With ωB97M-V/SMD//B3LYP-D4, we obtain for TS3 (aqueous Si–O cleavage by H₂F₃⁻, Si(OH)₃-OSiH₃ cluster model of SiO₂) (3 further explicit waters, etchant at 1 mol/L, associative path; at this point: H transfer) a bond order (Wiberg) of the Si–O linkage to the departing fragment of 0.39, an IAO charge on the central Si atom of 1.92 e and an IAO charge on the leaving O of -0.90 e.

With ωB97M-V/SMD//B3LYP-D4, we obtain for the intermediate in the aqueous cleavage of the Si-O bond of Si(CH3)2(OSi(CH3)3)-OSi(CH3)3 by OH⁻ (3 further explicit waters, etchant at 1 mol/L, associative path; at this point: adduct) a bond order (Wiberg) of the Si–O linkage to the departing fragment of 0.49, an IAO charge on the central Si atom of 1.63 e and an IAO charge on the leaving O of -1.00 e.

With ωB97M-V/SMD//B3LYP-D4, we obtain for the second transition structure along the aqueous pathway for H₃PO₄-facilitated Si–O scission by water in SiO₂ modeled as a Si(OSiH₃)₂Cl-OSiH₃ cluster (3 further explicit waters, etchant at 1 mol/L, associative path; at this point: H transfer) a bond order (Wiberg) of the Si–O linkage to the departing fragment of 0.61, an IAO charge on the central Si atom of 1.73 e and an IAO charge on the leaving O of -1.02 e.

With ωB97M-V/SMD//B3LYP-D4, we obtain for the first intermediate in the aqueous cleavage of the Si-O bond of SiF3-OSi(CH3)3 (a cluster model of a silylated oxide or low-k film) by H3PO4 (3 further explicit waters, etchant at 1 mol/L, associative path; at this point: adduct) a bond order (Wiberg) of the Si–O linkage to the departing fragment of 0.72, an IAO charge on the central Si atom of 2.00 e and an IAO charge on the leaving O of -1.00 e.